Computed values

crystal & symmetry & functional & mean atomic volume [Å³ per atom] \\
\hline
Rb$_{3}$Ac$_{2}$InO$_{6}$ & C2/m & r2SCAN meta-GGA & 19 \\
ZrIrGa$_{2}$ & Cmcm & r2SCAN meta-GGA & 17 \\
Ca₂FeAgN & P4/mmm & r2SCAN meta-GGA & 19 \\
KLa$_{9}$Si$_{6}$O$_{26}$ & P3 & r2SCAN meta-GGA & 14 \\
Sc$_{2}$In & P$\bar{6}$2m & r2SCAN meta-GGA & 24 \\
YSc$_{2}$MgIn$_{4}$ & R$\bar{3}$m & r2SCAN meta-GGA & 24 \\
Cu3B2P2O9(HPO4)(OH)2 & Cc & r2SCAN meta-GGA & 10 \\
Tm2CoGe2 & C2/m & r2SCAN meta-GGA & 19 \\